Calculated properties

- amorphous InGaZnO$_4$ quenched at 270 K/ps, In atom (bonded to 5 O; 2.19 Å from the defect) at an O vacancy (charge +2; the missing O was bonded to 1 In, 2 Ga and 1 Zn; nearest metals Ga at 2.1 Å, In at 2.2 Å, Ga at 2.3 Å, Zn at 2.4 Å and Ga at 3.6 Å): DFT-r2SCAN (remark: such values missed their lab check, which had only other elements; a learned potential made the glass) QCC C_Q for In-115 -252 MHz, η$_Q$ 0.66